{"formula": "BaCaAs2", "sg": "P-6m2", "case": "(10-10) surface, ending in Ca over 2 As and, on the other side, ending in Ba over 2 As", "xc": "r2SCAN+rVV10", "mean surface energy [J/m²]": 0.75, "mean tensile surface stress averaged over directions [N/m]": 0.3}
{"formula": "Sc3SiS2", "sg": "Immm", "case": "(103) surface, ending in Sc3SiS2 over Sc3SiS2", "xc": "DFT-r2SCAN", "outer atoms move out from slab middle (Sc) [Å]": -0.14, "outer atoms move out from slab middle (S) [Å]": 0.03, "outer atoms move out from slab middle (Si) [Å]": 0.21}
{"formula": "BaMg2Ag4", "sg": "I4/mmm", "case": "(110) surface, ending in BaAg2 over Ag", "xc": "DFT-r2SCAN", "work function [eV]": 2.6}
{"formula": "BaNb2O6", "sg": "Pbam", "case": "interstitial Nb", "xc": "r2SCAN with HSE06 band edges", "remark": "further charges may be stable", "unpaired electrons (charge +5)": 0.00, "unpaired electrons (charge +3)": 0.00, "unpaired electrons (charge +2)": 1, "unpaired electrons (charge +1)": 0.00}
{"formula": "Zr₅C₃N₂", "sg": "R3̄m, No. 166", "case": "(101̄1) slab, terminated by a half-occupied layer of Zr, with N, Zr and C beneath", "xc": "DFT-r2SCAN", "work function [eV]": 3.0}
{"formula": "Sr2GaNbO6", "sg": "I4/m", "case": "Pr on Sr's site", "xc": "r2SCAN with HSE06 band edges", "remark": "further charges may be stable", "emission width at 300 K (hole capture at charge 0) [eV]": 0.66}
{"formula": "Sb4Se3S3", "sg": "P21/m", "xc": "r2SCAN+rVV10", "energy above hull [meV/atom]": 1, "cohesive energy [eV/atom]": 3.15, "density [g/cm³]": 5.16, "formation energy with spin-orbit coupling [eV/atom]": -0.293}
{"formula": "C24H26Cd2N4O10", "sg": "P-1", "case": "(010) surface, ending in H (out of HO) over H (out of CH2O2), CH (out of CH2), H (out of CH2), Cd, CHO2 (out of CH2O2), O (out of HO) and HN, from the bulk band edges", "xc": "DFT-HSE06", "electron affinity [eV]": 1.7}